{"formula": "NiCuAl2", "sg": "P4/mmm", "xc": "PBE", "elastic constant C33 [GPa]": 168.1, "elastic constant C44 [GPa]": 106.4, "Poisson's ratio (Hill average)": 0.302}
{"formula": "TaWS4", "sg": "P-6m2", "xc": "rev-vdW-DF2", "elastic constant C33 [GPa]": 56.95, "elastic constant C44 [GPa]": 12.14, "Poisson's ratio (Hill average)": 0.247}
{"formula": "tantalum monophosphide", "sg": "P-6m2", "xc": "PBE", "elastic constant C33 [GPa]": 426.4, "elastic constant C44 [GPa]": 201.1}
{"formula": "BaNb2O6", "sg": "P-31m", "xc": "r²SCAN", "elastic constant C33 [GPa]": 91.50, "elastic constant C44 [GPa]": 29.27, "highest zone-centre vibration of the computed cell [cm⁻¹]": 750.6, "Poisson's ratio (Hill average)": 0.332, "longitudinal speed of sound in a polycrystal [km/s]": 5.336, "transverse speed of sound in a polycrystal [km/s]": 2.677}
{"formula": "CsLaNF", "sg": "R3m", "xc": "PBE", "elastic constant C33 [GPa]": 74.76, "elastic constant C44 [GPa]": 12.84}
{"formula": "ditantalum carbide", "sg": "P-31m", "xc": "PBE", "elastic constant C33 [GPa]": 481.3, "elastic constant C44 [GPa]": 150.8}
{"formula": "TaSiC2", "sg": "P6_3mc", "xc": "PBE", "elastic constant C33 [GPa]": 339.6, "elastic constant C44 [GPa]": 72.00}
{"formula": "InGaSeTe", "sg": "R3m", "xc": "PBE+D3(BJ)", "elastic constant C33 [GPa]": 36.54, "elastic constant C44 [GPa]": 12.86, "Poisson's ratio (Hill average)": 0.244}
{"formula": "AuCuSnBi", "sg": "P3m1", "xc": "PBE", "elastic constant C33 [GPa]": 119.4, "elastic constant C44 [GPa]": 23.23}
{"formula": "TaNbN", "sg": "P4/nmm", "xc": "PBEsol", "elastic constant C33 [GPa]": 427.7, "elastic constant C44 [GPa]": 94.26}
{"formula": "RhPtPb4", "sg": "I422", "xc": "PBE", "elastic constant C33 [GPa]": 123.5, "elastic constant C44 [GPa]": 15.43, "Poisson's ratio (Hill average)": 0.363, "longitudinal speed of sound in a polycrystal [km/s]": 2.854, "transverse speed of sound in a polycrystal [km/s]": 1.322, "elastic Debye temperature [K]": 154.3}
{"formula": "CdAlGaS4", "sg": "I-4", "xc": "PBEsol", "elastic constant C33 [GPa]": 56.34, "elastic constant C44 [GPa]": 34.08, "highest zone-centre vibration of the computed cell [cm⁻¹]": 443.1, "energy of mixing from CdGa2S4 and CdAl2S4 in the I-4 structure [meV/atom]": 0.576, "Poisson's ratio (Hill average)": 0.268, "longitudinal speed of sound in a polycrystal [km/s]": 4.452}